First-principles data

crystal, symmetry, case, functional, result
Ag2Gd, I4/mmm, -, r2SCAN meta-GGA, mean energy for a set of vacant lattice sites 1.32 eV
Al3Cu2Sr, P6/mmm, -, r2SCAN meta-GGA, theoretical density 4.57 g/cc; E_hull (compound itself excluded from the hull) 20 meV per atom; cohesive energy (E_coh) 3.71 eV/atom; DOS at E_F 0.26 per eV per atom
GaZr8Ge7O32, I-4, -, HSE06 hybrid DFT, enthalpy of formation -2.61 eV/atom
tantalum tetratelluride (TaTe4), P4/mcc, -, r²SCAN+rVV10, proportion of the equilibrium crystal habit covered by {001} faces 0.0 %
Ge16Hf15Ru, Cm, -, DFT (PBEsol), magnetic moment per atom 0.00 μ_B/atom
ordered Mg0.75Hg0.25Te, R3m, -, r²SCAN+rVV10, modulus of rigidity 13 GPa; Young's modulus E 35 GPa
stannite Ag2GeS4Zn, -, -, an optimally tuned hybrid (PBE-based), tuned fraction of short-range exact exchange 26.8 %; second central moment of the Wannier function used in the tuning procedure 2.14 Å²
BaP10Si7, P1, -, r2SCAN meta-GGA, hydrogenic donor binding energy 34.9 meV; orbit radius of a donor electron in the hydrogenic model 14.6 angstrom; static dielectric constant for point-charge screening 13.7
Ba4N4Ti, P-1, -, r2SCAN meta-GGA, theoretical density 5.53 g/cc; E_hull (compound itself excluded from the hull) 40 meV per atom; cohesive energy (E_coh) 4.58 eV/atom
LuNiGa4, Cmcm, "(010) surface, no spin", r2SCAN meta-GGA, γ_surf 1.20 J/m2
distrontium cerate (Sr2CeO4), Pbam, -, "derived from HSE06, and from the study of self-trapping (r²SCAN+rVV10, with the carrier's self-interaction removed), with any spin-orbit correction", "calculated conduction band minimum relative to the small hole polaron level, with any spin-orbit correction to E_g 3.11 eV"
Cs2Te3, Cmc2_1, -, r²SCAN+rVV10, enthalpy of formation -0.92 eV/atom